First-principles data

[DFT-r2SCAN] LiRuO2 (space group Pnnm) (remark: the magnetic order is undecided): total magnetic moment per atom = 0.1 μ_B/atom